Computed values

Calculations on Al5 As3 Ga1 P3 (P3m1, no. 156) (-2% biaxial strain in the (0001) plane) with r2SCAN+rVV10 yield an electron effective mass m* of 0.32 m0.

Calculations on La5 O9 Y1 (Cm, no. 8) (-1.2% biaxial strain in the (010) plane) with GGA-PBEsol yield an electron effective mass m* of 1.35 m0.

With GGA-PBEsol, we obtain for ZnSiO3 (zinc metasilicate) (Ibam, no. 72) (+0.5% uniaxial strain along [010]) an electron effective mass m* of 0.46 m0.

Calculations on Mg4 O7 Zn3 (C2/m, no. 12) (C2/m order with 52% unlike pairs) with GGA-PBEsol yield an electron effective mass m* of 0.27 m0.

Calculations on Ge1 Mg4 O8 Si1 (P3m1, no. 156) with GGA-PBEsol yield an electron effective mass m* of 0.41 m0.

With PW91, we obtain for O6 Sn1 Te2 (P2_1/c, no. 14) an electron effective mass m* of 1.43 m0.

Calculations on O6 Pb2 Sb1 Sc1 (Imm2, no. 44) (-2.4% biaxial strain in the (100) plane, other dimensions held) with AM05 yield an electron effective mass m* of 0.33 m0.

With GGA-PBE, we obtain for cubic tungstic oxide (-1% biaxial strain in the (001) plane) (remark: doubtful) an electron effective mass m* of 0.24 m0. In the lab, unstrained WO3 (P21/c) shows an electron mass of 0.9 m_e (298 K, approximate value).

With GGA-PBEsol, we obtain for half-Heusler TiCoAs an electron effective mass m* of 2.75 m0.

Calculations on Mg3CdZn2Se6 (P3m1) with GGA-PBEsol yield an electron effective mass m* of 0.12 m0.

Calculations on α-lithium metaaluminate (+0.75% biaxial strain in the (0001) plane) with GGA-PBEsol yield an electron effective mass m* of 0.51 m0.

With GGA-PBE, we obtain for Hf1 O6 Pb2 Ti1 (P4/mmm, no. 123) an electron effective mass m* of 0.28 m0.